{"compound": "strontium yttrium bismuth oxide Sr2YBiO6", "space_group": "C2/m", "method": "r2SCAN", "E_form [eV/atom]": -2.7}
{"compound": "manganese titanium telluride MnTiTe4", "space_group": "P2/m", "method": "r²SCAN+rVV10", "E_form [eV/atom]": -0.6}
{"compound": "rubidium manganese sulfide Rb3MnS3", "space_group": "P2_1/c", "method": "r²SCAN+rVV10", "E_form [eV/atom]": -1.2}
{"compound": "Fe2CrO4", "space_group": "P41", "method": "r²SCAN+U", "E_form [eV/atom]": -1.9}
{"compound": "intermetallic Sr2Mg6AgZn", "space_group": "R-3m", "method": "r2SCAN", "E_form [eV/atom]": -0.1}
{"compound": "Cs3Tl(SeO4)2", "space_group": "P-3m1", "method": "r2SCAN", "E_form [eV/atom]": -1.4}
{"compound": "Y5Sn3Se", "space_group": "P63/mcm", "method": "r2SCAN", "E_form [eV/atom]": -1.2}
{"compound": "Sr4SbBr5", "space_group": "Immm", "method": "r²SCAN+rVV10", "E_form [eV/atom]": -2.1}